monoclinic Mg₃CdSn₂O₆ (Pm, monoclinic) by HSE06+D3 → lattice constant a 6.526 Å, lattice constant b 4.134 Å, lattice constant c 6.767 Å
triclinic InGa₃TeSe₃ (P1, triclinic) by rVV10 → lattice constant a 4.013 Å, lattice constant b 6.923 Å, lattice constant c 16.78 Å
orthorhombic SnSi₃CGe₃ (Pmm2, orthorhombic), N-for-C substitution, 1/4 substitution by r²SCAN → lattice constant a 3.809 Å, lattice constant b 7.688 Å, lattice constant c 5.319 Å, mean distance from the doped site to its 4 nearest neighbours 2.153 Å, change in volume per atom 0.433 %
monoclinic Sr₂CaPt₇Si₂ (C2/m, monoclinic), Ba-for-Sr substitution, 1/6 substitution by r²SCAN → lattice constant a 9.725 Å, lattice constant b 5.618 Å, lattice constant c 8.886 Å, mean distance from the doped site to its 16 nearest neighbours 3.389 Å, change in volume per atom 0.717 %
stannite Cu₂ZnSiTe₄, Au-for-Zn substitution, 1/4 substitution by r²SCAN → lattice constant a 5.980 Å, lattice constant c 11.92 Å, mean distance from the doped site to its 4 nearest neighbours 2.711 Å, change in volume per atom 0.222 %
CdHg3STe3 (Amm2), Ag substituting for Cd, 1 in 4 by r²SCAN → lattice constant a 4.490 Å, lattice constant b 9.039 Å, lattice constant c 12.82 Å, mean distance from the doped site to its 4 nearest neighbours 2.723 Å, change in volume per atom -1.055 %
tetragonal Ni₅InP (P4/mmm, tetragonal), Ag-for-Ni substitution (12-fold site), 1/20 substitution by r²SCAN → lattice constant a 3.681 Å, lattice constant c 6.402 Å, mean distance from the doped site to its 12 nearest neighbours 2.688 Å, change in volume per atom 2.154 %
tetragonal Al₂B₃N₅ (I4̄m2, tetragonal) by HSE06 → lattice constant a 2.733 Å, lattice constant c 20.05 Å